Calculated properties

- In4SbAs3 in P3m1, No. 156, biaxial ε_∥ = -0.8%, (0001) plane: SevenNet-l3i5 (machine-learned potential) strain energy per atom 1.018 meV/atom, average in-plane normal stress (+ tensile, − compressive) -0.660 GPa
- Zn4GeSiO8 in I-4, No. 82: DFT-LDA direction-averaged hole mass m_h (harmonic mean) 3.522 m₀
- Si5C4Ge in R3m, No. 160: rVV10 theoretical VBM–CBM gap 0.00 eV
- Bi2Sb2SeTe5 in Pm, No. 6: HSE06@PBE theoretical VBM–CBM gap 0.83 eV
- TmNiSn4 in Cmmm: DFT (PBE) average volume per atom 23.3 A^3/atom
- rock-salt SnTe in Fm-3m, on the lattice of BiTe: LAK theoretical VBM–CBM gap 0.47 eV [experimental value: unstrained SnTe (NaCl type, Fm-3m): band gap = 0.3 eV]
- Zn2NCl in R3m, No. 160: PBE+D3(BJ) unit-cell parameter a 3.443 Å, cell parameter along the c axis 19.29 Å, mass density 4.534 g/cm³, mean NN distance 2.049 Å, shortest center-to-vertex distance in the Cl coordination polyhedron 2.431 Å, largest Cl–ligand distance in the first coordination shell 2.431 Å
- Pb5STe4 in I4/mmm, No. 139: PET-OMat-S (machine-learned potential) average volume per atom 33.8 A^3/atom
- HfTa5C6 in P-3m1, No. 164: revPBE mean density of states in a window of roughly ±0.4 eV centred on E_F 0.294 states/eV per atom
- Ni2GeSi in P2_1/m, No. 11, biaxial ε_∥ = -1.2%, (001) plane: DFT-LDA mean density of states in a window of roughly ±0.2 eV centred on E_F 0.282 states/eV per atom
- NaAlTe2 in I4/mcm, -1.5% biaxial strain in the (001) plane: DFT (PBE) effective mass of electrons 0.28 m₀
- Nb6Zn7 in R-3m, No. 166, biaxial ε_∥ = -3%, (0001) plane: SevenNet-0 (machine-learned potential) strain energy per atom 14.73 meV/atom, average in-plane normal stress (+ tensile, − compressive) -5.218 GPa
- cubic perovskite RbZnF3 in Pm-3m, No. 221, biaxial ε_∥ = +1%, (110) plane: DFT (PBEsol) mass density 4.936 g/cm³, mean NN distance 2.222 Å, shortest center-to-vertex distance in the F coordination polyhedron 2.054 Å, largest F–ligand distance in the first coordination shell 2.073 Å, (110) out-of-plane strain -0.844 %
- BaPbSO6 in F-43m, No. 216: MACE-MPA-0 (machine-learned potential) bulk modulus B_0 32 GPa
- Ag in R-3m, No. 166: DFT-LDA mean density of states in a window of roughly ±0.2 eV centred on E_F 0.279 states/eV per atom, mean Fermi velocity ⟨v_F⟩ 12.91 10⁵ m/s
- ZrTi3Se5Te3 in P3m1, No. 156: DFT-LDA average volume per atom 23.1 A^3/atom
- CdZnSe2 in R3m: r2SCAN meta-GGA (remark: without LO-TO splitting) highest-frequency Γ mode without LO–TO splitting 227 cm-1
- B2 CoGa in Pm-3m, +3% biaxial strain in the (110) plane, other dimensions held: DFT (PBE) (remark: without LO-TO splitting) highest-frequency Γ mode without LO–TO splitting 214 cm-1
- In5P4As in Imm2, No. 44: DFT (PBE) (remark: doubtful: the gap is so narrow that the bands may be inverted) direction-averaged hole mass m_h (harmonic mean) 0.063 m₀
- GaAl2As3 in P3m1, +1.2% biaxial strain in the (0001) plane: DFT (PBE) theoretical VBM–CBM gap 0.72 eV
- Ga3Al3As5Sb in P3m1, No. 156, biaxial ε_∥ = -3%, (10-10) plane: DFT (PBE) average volume per atom 23.7 A^3/atom
- B2 AgZn, (001) plane strained biaxially by +2%, remaining dimensions unchanged: DFT (PBEsol) mean density of states in a window of roughly ±0.2 eV centred on E_F 0.250 states/eV per atom, mean Fermi velocity ⟨v_F⟩ 14.00 10⁵ m/s
- Ti2CN in P-3m1, No. 164, uniaxially strained by +1.5% along [0001]: MACE-MPA-0 (machine-learned potential) strain energy per atom 3.312 meV/atom, applied uniaxial stress (σ > 0 for tension) 7.157 GPa
- BaNi2PAs in P4mm, No. 99, in the ferromagnetic phase: rVV10 (remark: doubtful) mean density of states in a window of roughly ±0.4 eV centred on E_F 0.667 states/eV per atom, spin polarisation of the electronic states near the Fermi level -23.53 %